First-principles data

* diamond (C), substitutional Cr (Cr_C), charge 0, spin 1, about Td symmetry, nucleus: C with 3 C at 1.50 to 1.51 Å and 1 Cr at 1.78 Å, 1.78 Å from the atom with the most spin, mean of 4 alike: HSE06 hybrid DFT isotropic ¹³C hyperfine coupling constant -20.0 MHz, axial component b of the carbon-13 hyperfine tensor (A∥ = a + 2b) -0.81 MHz, atomic spin population (Voronoi partitioning) -0.034 electrons, s-projected spin magnetization within the atom's PAW sphere -0.007 electrons, Np↑ − Np↓ in the atom's PAW sphere -0.051 electrons
* 3C-SiC (space group F-43m), C on Si's site next to N on C's site, 3C polytype, charge 0, spin 1/2, about C3v symmetry, nucleus: C with 4 Si at 1.88 to 1.89 Å, 5.12 Å from the atom with the most spin: PBEsol on HSE06 geometries isotropic ¹³C hyperfine coupling constant 15.5 MHz, axial component b of the carbon-13 hyperfine tensor (A∥ = a + 2b) 0.13 MHz, atomic spin population (Voronoi partitioning) 0.004 electrons